Computed values

LiZn₂ScO₄ in I4̄2m, constrained to the LiZn₂GaO₄ lattice | MACE-MPA-0 (machine-learned potential) | bulk modulus 129 GPa
Mg₃Y₂Co₂ in Cmmm | PBEsol | bulk modulus 51 GPa
ScRu2BP in Cmcm | r2SCAN | bulk modulus 201 GPa
La₃Ga in P4/mmm | LDA | bulk modulus 39 GPa
K₂TiPoO₆ in Fm3̄m | PBEsol | bulk modulus 143 GPa
Pd₅Cu in P6̄2m | MACE-MPA-0 (machine-learned potential) | bulk modulus 142 GPa
HfMn₂Ni₉ in P4/mmm | PBEsol | bulk modulus 200 GPa
PN2Br5 in P1 | PET-MAD-S 1.6+D3(BJ) (machine-learned potential) (remark: doubtful: the cell isn't fully relaxed) | bulk modulus 5 GPa
ScTiNi in Pnma | HSE06 | bulk modulus 116 GPa
TaF₃Br in C2/m | HSE06+D3(BJ) | bulk modulus 19 GPa
Mg5Cd in Amm2, on the lattice of Mg5In | r2SCAN | bulk modulus 38 GPa
Rb₂NaCoH₆ in P3̄m1 | BEEF-vdW | bulk modulus 14 GPa